DFT results

| formula | space group | system | functional | remark | result |
|---|---|---|---|---|---|
| BiVS2Se2 | Pm, no. 6 | - | DFT (LDA) | doubtful: it includes the strain energy of another functional's geometry | formation energy -0.48 eV atom⁻¹ |
| ordered Ge0.5Si0.5O2(001) slab | P21/c, no. 14 | film 9.4 angstroms in thickness | DFT-PBEsol | - | electron affinity (EA) 4.58 eV |